Computed values

RuNiCuAl (P4mm) by PBEsol → average DOS within approximately ±0.2 eV of the Fermi level 0.981 states/eV per atom, Fermi velocity averaged over the Fermi surface 2.905 10⁵ m/s